When Zn10Ni3O16 [C2/m] is calculated with r2SCAN+U, the energy of formation is -1.35 eV/atom.

We ran r²SCAN on the (1 0 -1) Al3SiP2ON7 surface [Pm] and found that its surface energy is 1.90 J/m2.

We ran PBEsol, with HSE06's band energies on ordered W0.5Mo0.5Se2 [P-6m2] (carriers: holes) and found that its acoustic phonons' share of the holes' resistance, to the nearest 5% is 20 % and its holes' density-of-states mass on HSE06's bands is 0.78 mₑ.

When the (101) surface of ZnGa2Te2Se2 [C2] is calculated with r2SCAN+rVV10 (remark: may be polar), the surface energy is 0.59 J/m2.